DFT results

| Compound | System | Theory | Remark | Shift in adsorption energy vs. the clean surface (positive if weaker) [eV] |
|---|---|---|---|---|
| adsorbed MoOCl4 on Mo(110) with preadsorbed Zn at 14.3 atoms/nm² | 1.12 nm² cell | r2SCAN+rVV10//rev-vdW-DF2 | the same calculation in rev-vdW-DF2 missed its lab check on clean surfaces; an adsorbed state may be short-lived; it may split as it lands; it binds differently on the clean surface | 3.61 |